First-principles data

Q: What does r²SCAN with HSE06 band edges + a polaron self-interaction correction give for Sb substituting for S in cubic CdS (space group F4̄3m) (chemical potentials referenced to the elemental phases) (remark: not checked against measurements)?
A: The formation energy with Fermi level in mid gap is 2.85 eV and the most stable charge with Fermi level in mid gap is 0.00 e.

Q: What does ωB97M-V/SMD//B3LYP-D4 with no outer waters and a literature proton hydration energy give for the electrochemical reduction of [AuCl(OH)(H₂O)₂]⁺(aq) by 2 e⁻ to give [AuCl(OH)]⁻(aq) with loss of 2 H₂O (remark: this method missed its lab check; the method's mean absolute error on like measurements is 0.49 V)?
A: The standard reduction potential vs SHE is 1.53 V.

Q: What does r²SCAN ΔSCF on r²SCAN+rVV10 geometries give for a Si atom (in Cl2Si; bonded to 2 Cl, and to O and Ir of the surface) of reacted Si2Cl6 (split into Cl2Si (on Ir and O), Cl3OSi (with O from the slab, on Ir) and Cl (on Ir)) on Ir(111), with a quarter layer of O in fcc hollows (2×2) (coverage 0.98 per nm²) (remark: its lab check passed, but had no case like this; other products may be lower)?
A: The core-level Si 2p3/2 binding energy (from the Fermi level, calibrated to one measured line) is 101.47 eV.

Q: What does B2GP-PLYP-D3(BJ)//ωB97X-D3(BJ) give for the process CHF₂CF₂(g) + e⁻ → C₂F₄(g) + H⁺(g) + 2e⁻ (parent molecule: 1,1,2,2-tetrafluoroethyl radical) (remark: not checked against measurements)?
A: The thermochemical threshold energy at 0 K is 15.71 eV.

Task: estimate the BEEF-vdW on rev-vdW-DF2 geometries result for an ordered monolayer of the amine C12H27N (R-NH2 → RNH2*, R = dodecyl) on bare W(110) (4.72 molecules per nm², 1 per cell) (remark: not checked against measurements).
Answer: reaction energy per molecule (from the uncoated surface and the gas, negative if favourable) -1.62 eV and work function of the uncoated surface 5.07 eV

Task: estimate the LAK on r²SCAN geometries result for an O atom (bonded to 1 In, 1 Ga and 1 Zn at 1.82 to 2.10 Å) in InGaZnO₄ (amorphous, quench rate = 270 K/ps) (quenched, defect-free, sample ID 2) (remark: such values missed their lab check; a learned potential made the glass).
Answer: quadrupole coupling C_Q of ¹⁷O 5.24 MHz

Task: estimate the a mean-field microkinetic model on rev-vdW-DF2 (worse than guessing on published processes) result for thermal ALD of RhAl on Al/Rh-terminated RhAl(110) from RhH(PF3)4, then Al(N(CH3)2)3, then H2 (doses: 10 Pa for 2 s then 100 Pa for 10 s then 100 Pa for 10 s, with 5 s purges) (remark: this model missed its lab check; growth from the precursor alone may be false; saturation is unsure, as dense layers rebuild the surface; no growth of RhAl, with solid AlP favoured; that may be false, as this functional puts deposition too far uphill; the co-reactant alone keeps depositing its own metal; not yet steady).
Answer: net Al growth per cycle (300 °C) 0.014 atoms/nm² and net Rh growth per cycle (300 °C) 0.014 atoms/nm²

Task: estimate the vdW-DF2 result for MeOH adsorbed on θ-TaN(0001), with a full layer of NH in the places of the next N (molecularly adsorbed at 1.12 per nm²) (remark: not checked against measurements; an idealized termination).
Answer: adsorption energy (negative if bound) -0.31 eV

Q: What does B3LYP-D4/C-PCM give for the aqueous cleavage of the Si-N bond of Si(OH)3-NH2 (a cluster model of silicon nitride) by acid hydrolysis with H3O⁺ (3 further explicit waters, etchant at 1 mol/L, associative path) (remark: this method missed its lab check; ωB97M-V's Si-N barriers are far below those from measured etch rates)?
A: The Gibbs energy rise at 25 °C (between the two points that set ωB97M-V's barrier) is 20.5 kJ/mol.

Task: estimate the HSE06 on r²SCAN geometries result for Si₃Ge (space group P-4m2) with 12.5% of the Ge atoms replaced by Al (1.5×10²¹ cm⁻³) (non-SOC calculation, ordered alloy host at its undoped r2SCAN lattice constants, periodic neutral impurity array) (remark: not checked against measurements).
Answer: Fermi level below the valence band edge (undoped host with as many holes in jellium) 0.434 eV

Q: What does ωB97M-V//ωB97X-D3(BJ) give for the addition reaction MoO₂I₂ + H₂ → MoH(O)(OH)I₂ in the gas phase (remark: not checked against measurements)?
A: The activation enthalpy at 298 K (from separated reactants, singlet path) is 171.9 kJ/mol.

Q: What does HSE06 hybrid DFT give for a vacancy on the Hf sublattice in zircon-type HfSiO₄ (charge +2, spin 1, about C2 symmetry, nucleus: Si with 4 O at 1.60 to 1.70 Å, 1.7 Å from the atom with the most spin, mean of 2 alike) (remark: the state is in doubt; the isotropic part lacks core polarization)?
A: The isotropic ²⁹Si hyperfine coupling a is 15.8 MHz and the axial ²⁹Si hyperfine coupling b (A∥ = a + 2b) is -0.57 MHz.